DFT results

Compound	Space group	Theory	θ$_{D}$ from elastic constants [K]
orthorhombic ordered InP$_{0.6}$As$_{0.4}$	Imm2, No. 44	PET-MAD-S 1.6+D3(BJ) (machine-learned potential)	259.1
monoclinic Sc$_{5}$GaN$_{6}$	P2/m, No. 10	PBEsol	813.4
orthorhombic Hg$_{3}$STe$_{2}$	Cmc2$_{1}$, No. 36	PBEsol	142.0
GaInAsSb	Pmm2	r2SCAN	254.6
monoclinic La$_{2}$AgF$_{8}$	C2/m, No. 12	PBEsol	256.1
tetragonal CsNaMg$_{2}$As$_{2}$	P4mm, No. 99	PBEsol	200.9
Pb2AlTaO6	R-3	HSE06	459.1
monoclinic SrW$_{2}$O$_{6}$	C2/m, No. 12	HISS+SOC	378.7
trigonal NaLiZnTe$_{2}$	P3m1, No. 156	PBEsol	200.8
monoclinic Sr$_{2}$CaPbTe$_{4}$	P2/m, No. 10	BEEF-vdW	195.5
monoclinic InGaBAlAs$_{4}$	Pm, No. 6	PET-OMAD-S (machine-learned potential)	320.2
Cd3MgSe2Te2	P3m1	PBEsol	169.9
hexagonal Na$_{3}$Ca$_{3}$AsSb$_{2}$	P$\bar{6}$2m, No. 189	PBEsol	298.7
cubic perovskite CsVF$_{3}$	-	GAM	347.1
Mg2Hg2S3Te	Cmmm	HSE06	260.6
tetragonal Pd$_{5}$Pt$_{3}$Si$_{4}$	I$\bar{4}$2m, No. 121	MACE-MPA-0 (machine-learned potential)	280.9